RPBE gives monoclinic ordered W₀.₅Mo₀.₅Si₂(100) surface (C2/m, No. 12) (d_slab = 11.7 Å) a density of states within about 0.2 eV of the Fermi energy of 0.392 states/eV per atom. DFT (LDA) gives orthorhombic FeNi(100) surface (Pmmn, No. 59) (d_slab = 5.0 Å) a density of states within about 0.2 eV of the Fermi energy of 1.309 states/eV per atom, a spin polarisation in the vicinity of the Fermi level of -56.96 % and a largest atomic spin magnetic moment of 2.908 μB. DFT-r2SCAN gives hexagonal GaNiTi(10-10) surface (P-62m, No. 189) (d_slab = 17.4 Å) a density of states within about 0.2 eV of the Fermi energy of 0.667 states/eV per atom. DFT-PBEsol predicts that the (11-20) surface of L11 PtAg (R-3m) (9.7 Å film) (remark: doubtful) has a density of states within about 0.2 eV of the Fermi energy of 0.491 states/eV per atom. r2SCAN+rVV10 gives monoclinic MoNbAs₄(100) surface (C2/m, No. 12) (d_slab = 8.4 Å) a density of states within about 0.2 eV of the Fermi energy of 0.640 states/eV per atom. DFT-PBE gives rhombohedral VMnN₂ (R-3m, No. 166) a density of states within about 0.2 eV of the Fermi energy of 0.690 states/eV per atom, a mean magnitude of the group velocity on the Fermi surface of 3.569 10⁵ m/s, a spin polarisation in the vicinity of the Fermi level of 11.25 % and a largest atomic spin magnetic moment of 2.501 μB. revPBE gives the (111) surface of fluorite-type CoSi2 (Fm-3m) (9.2 Å film) a density of states within about 0.2 eV of the Fermi energy of 0.696 states/eV per atom. DFT-PBE gives tetragonal In(101) surface (I4/mmm, No. 139) (d_slab = 8.3 Å) a density of states within about 0.2 eV of the Fermi energy of 0.508 states/eV per atom.